DFT results

## CuBe3(0001) [P63/mmc, hexagonal]
r²SCAN results
surface energy: 1.99 J/m²

## CdZn7Se8(110) [F-43m, cubic]
r²SCAN results
surface energy: 0.40 J/m²

## Nb3Ni2Si [Fd-3m]
PBEsol results
bulk modulus: 203 GPa

## ScIn7O12 [R-3, rhombohedral], gap: HSE06, wavelength: 589, thickness: 500
r2SCAN with independent particles and HSE06's gap, at long wavelengths results
long-wave refractive index by independent particles: 2.01
long-wave birefringence by independent particles: 0.047

## BaMn(PO4)2(100) [C2/m, monoclinic]
r2SCAN+U results
surface energy: 0.91 J/m²

## VAlGe [Fdd2, orthorhombic]
r2SCAN+rVV10 results
magnetic moment: 0.00 μB per atom

## CaCdO2(001) [P4/mmm, tetragonal]
r²SCAN results
surface energy: 0.81 J/m²

## thallium metavanadate [P-1, triclinic]
r²SCAN results
magnetic moment: 0.00 μB per atom

## lithium calcium germanate [I-42m, tetragonal]
HSE06 results
theoretical least direct gap: 6.22 eV

## Ir3B(10-11) [P63/mmc, hexagonal]
r²SCAN results
work function: 5.38 eV

## Hg2Ir2O7 [Fd-3m, cubic], spins: c
HSE06 with spin-orbit coupling, spins along c results
band gap by HSE06 with spin-orbit coupling: 0.45 eV
inversion energy by HSE06 (negative if inverted): 0.74 eV

## SnGe2F8 [P21/c, monoclinic]
r2SCAN+rVV10 results
bulk modulus: 32 GPa

## Cu6PtO8 [P-1], (101) surface
r²SCAN results
surface energy: 0.99 J/m²

## NaTa2In [P4/nmm]
PBEsol results
bulk modulus: 41 GPa

## Li2CdSnS4 [P21, monoclinic]
r2SCAN+rVV10 results
magnetic moment: 0.00 μB per atom

## CsBaHf4Sb4N2 [P4/mmm, tetragonal]
r²SCAN results
shear modulus: 38 GPa
Young's modulus: 92 GPa